We ran GGA-PBEsol on a Lu dopant on a Sn site (Lu_Sn) in alpha-PbO2-type SnO2 in Pbcn (1 out of 8) and found that its energy of substitution is -2.56 eV. We ran HSE06 hybrid DFT on a Ga dopant on a Pt site (Ga_Pt) (next to 3 Pt and 3 Te) in Pt2Te3 in C2/m (1 out of 12) and found that its energy of substitution is 1.06 eV. We ran rMS-RPBEl on Zn substituting for Si in B20 NiSi in P213 (1 in 16) (remark: doubtful: it includes the strain energy of another functional's geometry) and found that its energy of substitution is -0.67 eV. When Cu substituting for Si (next to 8 Mo and 2 Si) in Mo5Si3 in C2/c (1 in 12) is calculated with r2SCAN meta-GGA, the energy of substitution is 1.12 eV. When Se substituting for P (site 4 of 8) in In3GaP4 in R3m (1 in 24) is calculated with DFT-LDA (remark: doubtful: it includes the strain energy of another functional's geometry), the energy of substitution is 0.19 eV. We ran MACE-MPA-0 (machine-learned potential) on Pb substituting for Al (site 1 of 2) in D022 TiAl3 in I4/mmm (1 in 27) and found that its energy of substitution is 1.82 eV. When a Pb dopant on a Si site (Pb_Si) in YCuSi in P4/nmm (1 out of 8) is calculated with r2SCAN meta-GGA, the energy of substitution is 0.86 eV. We ran GGA-PBEsol on a Cd dopant on a Gd site (Cd_Gd) in M-type GdTaO4 in C2/c (1 out of 4) and found that its energy of substitution is 8.74 eV. We ran MACE-MPA-0 (machine-learned potential) on Sn substituting for Al in beta-Al2TiO5 in Cmcm (1 in 12) and found that its energy of substitution is 4.22 eV. When a Pb dopant on a Ga site (Pb_Ga) in Sr3Ga3Si2SbO14 in P321 (1 out of 6) is calculated with AM05 (remark: doubtful: it includes the strain energy of another functional's geometry), the energy of substitution is 3.88 eV. When a Fe dopant on a Ni site (Fe_Ni) (site 3 of 4) in CaY3Ni8 in Cm (1 out of 24) is calculated with SevenNet-0 (machine-learned potential), the energy of substitution is 0.63 eV. We ran r2SCAN+D3(BJ) on a Cs dopant on a Rb site (Cs_Rb) in Rb2Ag2ZrSe2Te2 in C2 (1 out of 8) (remark: doubtful: it includes the strain energy of another functional's geometry) and found that its energy of substitution is -0.12 eV.